Calculated properties

| Formula | Case | Theory | Remark | Result |
|---|---|---|---|---|
| freestanding Hf0.5Zr0.5O2 membrane with (112) faces and 8 cation layers, derived from the tetragonal P42/nmc polymorph | indexed on a 3.6 × 3.6 × 5.2 Å cell, Hf and Zr in alternate planes, with 2 H2O taken up on each face per 37 Å² cell | one-shot HSE06 on r2SCAN+rVV10 orbitals and geometries | not checked against measurements; it may have no barrier to the lower form; only metastable | excess energy over the bulk monoclinic (P21/c) polymorph and free H2O molecules at 0 K 180.6 meV per cation |
| a free-standing (100) film of 6 cation layers cut from antipolar orthorhombic (Pbca) ZrO2 | indexed on a 10.1 × 5.3 × 5.1 Å cell, with 2 H2O taken up on each face per 27 Å² cell | LDA on r2SCAN+rVV10 geometries | not checked against measurements | excess energy over the bulk monoclinic (P21/c) polymorph and free H2O molecules at 0 K -91.8 meV per cation; energy of the uncleaved crystal above the bulk monoclinic phase (space group P21/c) 26.4 meV per cation |
| M-phase (P21/c) HfO2 (110) film with 8 layers of metal ions and vacuum on both sides | with 4 H2O taken up on each face per 38 Å² cell | LDA on r2SCAN+rVV10 geometries | not checked against measurements | excess energy over the bulk monoclinic (P21/c) polymorph and free H2O molecules at 0 K -341.1 meV per cation |